Simulation summary

gaseous NiH(dmamp), name: (1-dimethylamino-2-methyl-2-propoxo)hydridonickel
functional: ωB97M-V//ωB97X-D3(BJ)
remark: not checked against measurements; spin-contaminated
vertical ionization potential: 8.47 eV

gaseous HfCl3(OSiH3), name: trichloro(siloxo)hafnium
functional: r2SCAN-D4//ωB97X-D3(BJ)
remark: not checked against measurements; this method's vertical and adiabatic electronic energies are in an impossible order, so at least one is poor
vertical ionization potential: 10.60 eV
adiabatic ionization potential: 10.60 eV

gaseous Ge(NH2)(dmamp), name: amido(1-dimethylamino-2-methyl-2-propoxo)germanium
functional: ωB97M-V//ωB97X-D3(BJ)
remark: not checked against measurements
vertical ionization potential: 7.63 eV
adiabatic ionization potential: 7.09 eV

gaseous Pt(CO)3(NH3), name: amminetricarbonylplatinum
functional: CCSD(T)//ωB97X-D3(BJ)
remark: not checked against measurements
vertical ionization potential: 8.47 eV
adiabatic ionization potential: 7.48 eV
vertical first electron affinity: 0.30 eV
adiabatic electron affinity (anion is a weakly bound complex of fragments): 1.26 eV
VDE of the anion (dissociated into weakly bound fragments): 1.45 eV

gaseous Fe(CO)4(NMe3), name: tetracarbonyl(trimethylamine)iron
functional: PBE0-D3(BJ)//ωB97X-D3(BJ)
remark: not checked against measurements; the double hybrid and the other functionals disagree
vertical ionization potential: 7.32 eV
adiabatic ionization potential: 6.56 eV
adiabatic electron affinity (anion is a weakly bound complex of fragments): 1.36 eV

gaseous Sb(SiMe3)Cl2, name: dichloro(trimethylsilyl)antimony
functional: ωB97M-V//ωB97X-D3(BJ)
remark: not checked against measurements
vertical ionization potential: 8.55 eV
adiabatic ionization potential: 8.04 eV
vertical first electron affinity: 0.27 eV
electron affinity (adiabatic): 1.78 eV
vertical photodetachment energy of the anion: 3.51 eV

gaseous BMe2(OPh), name: dimethyl(phenoxy)borane
functional: ωB97M-V//ωB97X-D3(BJ)
remark: not checked against measurements
vertical ionization potential: 8.79 eV
adiabatic ionization potential: 8.28 eV

gaseous [MgF2]2, name: magnesium difluoride dimer
functional: CCSD(T)//ωB97X-D3(BJ)
vertical ionization potential: 13.61 eV

gaseous MoCl3(NCMe), name: (acetonitrile)trichloromolybdenum
functional: CCSD(T)//ωB97X-D3(BJ)
remark: not checked against measurements
vertical ionization potential: 7.83 eV
adiabatic ionization potential: 7.02 eV
vertical first electron affinity: 1.33 eV
vertical electron detachment energy of the rearranged anion: 3.11 eV

gaseous AlBr3(PMe3), name: tribromo(trimethylphosphine)aluminium
functional: CCSD(T)//ωB97X-D3(BJ)
remark: not checked against measurements
vertical ionization potential: 9.78 eV
adiabatic ionization potential: 9.16 eV
electron affinity (adiabatic): 0.14 eV
vertical photodetachment energy of the anion: 1.62 eV

gaseous WCl4(OiPr)2, name: tetrachlorodiisopropoxotungsten
functional: B2GP-PLYP-D3(BJ)//ωB97X-D3(BJ)
remark: not checked against measurements
vertical ionization potential: 10.11 eV
vertical first electron affinity: 2.86 eV
electron affinity (adiabatic): 3.15 eV
vertical photodetachment energy of the anion: 3.27 eV

gaseous Se(NHMe)(NEtMe), name: (ethylmethylamido)(methylamido)selenium
functional: r2SCAN-D4//ωB97X-D3(BJ)
remark: not checked against measurements
vertical ionization potential: 7.78 eV

gaseous Al(EtCp)Me2, name: (ethylcyclopentadienyl)dimethylaluminium
functional: CCSD(T)//ωB97X-D3(BJ)
remark: not checked against measurements
vertical ionization potential: 8.01 eV
adiabatic ionization potential: 7.70 eV

gaseous MnCp(CO)2(PH3), name: dicarbonyl(cyclopentadienyl)(phosphine)manganese
functional: B2GP-PLYP-D3(BJ)//ωB97X-D3(BJ)
remark: not checked against measurements; the double hybrid and the other functionals disagree
vertical ionization potential: 7.95 eV
adiabatic ionization potential: 7.93 eV

gaseous OsOF4, name: tetrafluorooxoosmium
functional: CCSD(T)//ωB97X-D3(BJ)
remark: not checked against measurements
vertical ionization potential: 11.31 eV
adiabatic ionization potential: 11.07 eV
vertical first electron affinity: 2.47 eV
electron affinity (adiabatic): 3.40 eV
vertical photodetachment energy of the anion: 3.88 eV

gaseous FeF(CO)4, name: tetracarbonylfluoroiron
functional: r2SCAN-D4//ωB97X-D3(BJ)
remark: not checked against measurements; this method's vertical and adiabatic electronic energies are in an impossible order, so at least one is poor
vertical ionization potential: 8.58 eV

gaseous As(NEtMe)2(OH), name: bis(ethylmethylamino)(hydroxy)arsine
functional: B2GP-PLYP-D3(BJ)//ωB97X-D3(BJ)
remark: not checked against measurements
vertical ionization potential: 7.97 eV
adiabatic ionization potential: 7.30 eV

gaseous SeCl(NEt2), name: chloro(diethylamido)selenium
functional: PBE0-D3(BJ)//ωB97X-D3(BJ)
remark: not checked against measurements
vertical ionization potential: 8.41 eV
adiabatic electron affinity (anion is a weakly bound complex of fragments): 1.68 eV

gaseous Cr(CO)5(PH3), name: pentacarbonyl(phosphine)chromium
functional: PBE0-D3(BJ)//ωB97X-D3(BJ)
remark: not checked against measurements; the double hybrid and the other functionals disagree
vertical ionization potential: 8.00 eV
adiabatic ionization potential: 7.67 eV

gaseous Mo(C2Me2)(CO)5, name: (2-butyne)pentacarbonylmolybdenum
functional: B2GP-PLYP-D3(BJ)//ωB97X-D3(BJ)
remark: not checked against measurements
vertical ionization potential: 7.70 eV
adiabatic ionization potential: 7.36 eV
adiabatic electron affinity (anion is a weakly bound complex of fragments): 0.87 eV
VDE of the anion (dissociated into weakly bound fragments): 1.78 eV

gaseous Cr(CO)5(SMe2), name: pentacarbonyl(dimethyl sulfide)chromium
functional: ωB97M-V//ωB97X-D3(BJ)
remark: not checked against measurements; the double hybrid and the other functionals disagree
vertical ionization potential: 7.28 eV